Computed values

With r2SCAN+rVV10, we obtain for a Si atom (bonded to C and 3 Cl, and to O of the surface) of intact adsorbed Si(nPr)Cl3 on hydroxyl-covered anatase TiO2(001) with a terminal OH density of 4.7 × 10¹⁴ cm⁻² (θ = 0.78 nm⁻²) (remark: the real surface's full reconstruction is left out) a d(Si–C) of 1.87 Å, a shortest Si–Cl bond length of 2.05 Å, a Si-Cl bond length (max) of 2.36 Å, a Si–O bond length to the surface of 1.66 Å and a vertical position with respect to the top non-H surface atom prior to adsorption of 1.0 Å.

With r2SCAN+rVV10, we obtain for a Si atom (in CH3Cl2Si; bonded to C and 2 Cl, and to O of the surface) of reacted SiMeCl3 (split into CH3Cl2Si (on O and Zr) and Cl (on Zr)) on clean m-ZrO2(-111) (θ = 0.75 nm⁻²) (remark: other products may be lower) a d(Si–C) of 1.83 Å, a shortest Si–Cl bond length of 2.09 Å, a Si-Cl bond length (max) of 2.11 Å, a Si–O bond length to the surface of 1.60 Å and a vertical position with respect to the top non-H surface atom prior to adsorption of 1.6 Å.